DFT-r2SCAN predicts that Ce2MgRb2S6 in C2/m has a r2SCAN gap without the coupling of 1.55 eV. DFT-r2SCAN gives Cd2F6LiNa in R3 a r2SCAN gap without the coupling of 4.37 eV. DFT-r2SCAN predicts that Cl6CuFr2Sc in Fm-3m has a r2SCAN gap without the coupling of 2.09 eV. DFT-r2SCAN gives C10H15Br2Cl3O in P21 a r2SCAN gap without the coupling of 4.29 eV. DFT-r2SCAN predicts that F6H3OP in P-1 has a r2SCAN gap without the coupling of 8.24 eV. DFT-r2SCAN predicts that RbSrPSe4 in P21/m has a r2SCAN gap without the coupling of 1.94 eV. DFT-r2SCAN predicts that CaCdF8NaY in I-4m2 has a r2SCAN gap without the coupling of 6.05 eV. DFT-r2SCAN predicts that Na2O7Si3 in C2/c has a r2SCAN gap without the coupling of 5.74 eV.